La3PSe2(001) in Immm, 12.8 Å film by HSEsol → calculated Eg 0.0 eV
BaCa2ZnSe4 in Cmcm, neutral missing Zn atom, 32-atom cell, from the pure elements by PBEsol → defect formation enthalpy ΔHf 3.0 eV
La2Pt3AgGe4 in C222, Zn-for-Ge substitution (site 3 of 3), 1 in 12 by r2SCAN+SOC → mean density of states in a window of roughly ±0.4 eV centred on EF 0.443 states/eV per atom
HfTiCu2Ge4 in P4mm, neutral Cu-on-Ti antisite, 32-atom cell by optPBE-vdW → mean density of states in a window of roughly ±0.4 eV centred on EF 0.387 states/eV per atom
Zr2NbSi2(100) in P4/mbm, 10.3 Å film by HSEsol → work function 3.7 eV
BaYCo4P4 in P4/mmm by PBEsol → frequency of the lowest Γ-point optical mode (negative values denote imaginary frequencies) 87.19 cm^-1
Nb3MoIr6Co6 in Imm2 by r2SCAN → formation enthalpy -0.3 eV per atom
BaLa5S8 in I-4, neutral Ba-on-La antisite (site 1 of 2), 28-atom cell by r2SCAN → avg. 1NN radial relaxation around the defect (+ outward, − inward) 0.102 Å, largest atomic shift in the host crystal 0.121 Å